DFT results

compound; symmetry; system; method; calculated widest gap near the Fermi level [eV]; calculated gap between filled and empty levels [eV]
ScIn4AlN6; C2; neutral Al-on-In antisite (site 4 of 4), 36-atom cell; MGGAC; 1.611; 1.611